{"compound": "Sc2TiSnO7", "space_group": "Cm", "method": "rigid-ion Morse (force field)", "remark": "doubtful: it relaxed to a cell whose proportions differ from the given one's by over 8%", "lowest zone-centre optic mode frequency (negative when imaginary) [1/cm]": -78.01}
{"compound": "CSi3", "space_group": "P-6m2", "system": "+0.75% biaxial strain in the (0001) plane", "method": "GFN1-xTB (tight binding)", "average volume per atom [A^3/atom]": 16.5}
{"compound": "RhIrMo2", "space_group": "I4/mmm", "method": "DFT (LDA)", "near-Fermi-level density of states (DOS, window half-width ≈ 0.2 eV) [states/eV per atom]": 0.513, "average electron speed at the Fermi level [10⁵ m/s]": 7.219}
{"compound": "Sr6Te5Se", "space_group": "C2/m", "method": "DFT-PBEsol", "vt (polycrystal) [km/s]": 2.154, "Debye characteristic temperature from elastic data [K]": 217.5}
{"compound": "In2C", "space_group": "P63/mmc", "method": "DFT-PBEsol", "ΔHf [eV per atom]": 0.79}
{"compound": "Ti3WN2", "space_group": "Imm2", "method": "WC", "remark": "doubtful: the average over energy may be far from the value at the Fermi level itself, and can even change the other way", "near-Fermi-level density of states (DOS, window half-width ≈ 0.2 eV) [states/eV per atom]": 0.674}
{"compound": "In3Ga2As4P", "space_group": "Cm", "method": "DFT (r2SCAN)", "hole conductivity effective mass (directional harmonic mean) [mₑ]": 0.079, "highest Gamma-point phonon wavenumber of the calculated cell [1/cm]": 323.4, "energy relative to the composition-weighted average of Ga5As4P and In5As4P in their Imm2 forms [meV atom⁻¹]": 20.24}
{"compound": "WTa2Zr", "space_group": "P4/mmm", "method": "DFT-PBEsol", "Debye characteristic temperature from elastic data [K]": 195.5}
{"compound": "C3ClN", "space_group": "P21/m", "method": "DFT (LDA)", "remark": "doubtful: it includes the strain energy of another functional's geometry", "ΔHf [eV per atom]": 0.73}
{"compound": "NiCuMoTi3", "space_group": "I4/mmm", "method": "AM05", "calculated band gap [eV]": 0.00}
{"compound": "MgHgSn2As2P2", "space_group": "C2", "method": "hybrid DFT (HSE06)", "calculated band gap [eV]": 0.90}
{"compound": "AlTi", "space_group": "P-6m2", "method": "DFT-PBEsol", "average volume per atom [A^3/atom]": 16.2}
{"compound": "AlGa3N3As", "space_group": "Cm", "method": "DFT-PBEsol", "average volume per atom [A^3/atom]": 13.6}
{"compound": "HgCu2SiSeTe3", "space_group": "Cm", "system": "uniaxially strained by -3.6% along [100]", "method": "hybrid DFT (HSE06)", "calculated band gap [eV]": 0.88}
{"compound": "TiTa2V3C6", "space_group": "P4mm", "method": "DFT-PBEsol", "bulk modulus B [GPa]": 315}
{"compound": "Zr4Nb2B3C", "space_group": "C2", "method": "PET-OMAD-S (machine-learned potential)", "lowest zone-centre optic mode frequency (negative when imaginary) [1/cm]": 144.6}
{"compound": "beta-InSe", "system": "uniaxially strained by +0.5% along [11-20]", "method": "r2SCAN+D3(BJ)", "strain energy per atom [meV atom⁻¹]": 0.138, "applied uniaxial stress (σ > 0 for tension) [GPa]": 0.297}
{"compound": "Hf3Te2SH3Br3", "space_group": "Cm", "method": "r2SCAN+D3(BJ)", "remark": "doubtful", "CBM effective mass [mₑ]": 0.62}
{"compound": "AgAuBr6", "space_group": "R-3", "method": "DFT (r2SCAN)", "average volume per atom [A^3/atom]": 28.9}
{"compound": "CuAuSrSi2", "space_group": "I-4m2", "method": "DFT-PBEsol", "bulk modulus B [GPa]": 98}
{"compound": "PdAu", "space_group": "R-3m", "method": "BEEF-vdW", "calculated band gap [eV]": 0.00}
{"compound": "BiInBa2O6", "space_group": "R-3", "method": "DFT (r2SCAN)", "ΔHf [eV per atom]": -2.14}
{"compound": "BeCsCl3", "space_group": "C2/m", "method": "PET-OMat-S (machine-learned potential)", "shear modulus (VRH average) [GPa]": 3.97, "Hill-averaged Young's modulus [GPa]": 10.37, "isotropic Poisson ratio (VRH)": 0.305, "longitudinal sound velocity vl (polycrystalline) [km/s]": 2.305, "vt (polycrystal) [km/s]": 1.220, "Debye characteristic temperature from elastic data [K]": 129.4}
{"compound": "NbTaY2O8", "space_group": "P2", "method": "hybrid DFT (HSE06)", "average distance from Ta to its 6 nearest neighbors [Å]": 2.013, "average distance from Nb to its 6 nearest neighbors [Å]": 2.016}